Q: What does BEEF-vdW give for Ag3Cu2Al3 (R3m)?
A: The N(E) within ~0.2 eV of E_F is 0.283 states/eV per atom.

Task: estimate the GGA-PBEsol result for Ta2Nb2C3 (R-3m).
Answer: N(E) within ~0.2 eV of E_F 0.360 states/eV per atom

Q: What does HSE give for the (110) RhPt4Al5 surface (P4/m) (9.5 Å film)?
A: The N(E) within ~0.2 eV of E_F is 0.346 states/eV per atom.

Q: What does rev-vdW-DF2 give for Y5Pd4In (P4/mmm)?
A: The N(E) within ~0.2 eV of E_F is 0.622 states/eV per atom.

Q: What does r²SCAN give for the (110) ThSi2-type yttrium disilicide surface (I41/amd) (13.8 Å film)?
A: The N(E) within ~0.2 eV of E_F is 0.432 states/eV per atom.

Q: What does HSE give for the (11-20) MgZr3Rh4 surface (R-3m) (9.1 Å film)?
A: The N(E) within ~0.2 eV of E_F is 0.427 states/eV per atom.

Q: What does HSE give for the (110) Ti2ZnAl surface (P4/mmm) (5.9 Å film)?
A: The N(E) within ~0.2 eV of E_F is 0.491 states/eV per atom.

Q: What does GGA-PBEsol give for the (100) TaRuRhGe surface (I-4m2) (6.0 Å film)?
A: The N(E) within ~0.2 eV of E_F is 0.829 states/eV per atom.

Task: estimate the AM05 result for a (11-20) surface slab of Ca2Mg2Cu (about 8 Å thick (on the ordered crystal's own axes), with Li for the outermost Ca) (remark: doubtful).
Answer: N(E) within ~0.2 eV of E_F 0.467 states/eV per atom

Task: estimate the r²SCAN result for Rh8Co (I4/mmm) (remark: not the ground state).
Answer: N(E) within ~0.2 eV of E_F 1.433 states/eV per atom, electron spin polarization in an energy window around E_F 18.28 % and largest atomic spin magnetic moment 2.099 Bohr magnetons

Task: estimate the r²SCAN result for a (001) surface slab of calcium iridate (CaIrO3) (about 10 Å thick, with Se for the outermost O).
Answer: N(E) within ~0.2 eV of E_F 0.231 states/eV per atom, electron spin polarization in an energy window around E_F -64.86 % and largest atomic spin magnetic moment 0.452 Bohr magnetons

Task: estimate the r2SCAN+SOC result for the (110) ScPtAgIn surface (F-43m) (7.0 Å film) (remark: doubtful).
Answer: N(E) within ~0.2 eV of E_F 0.492 states/eV per atom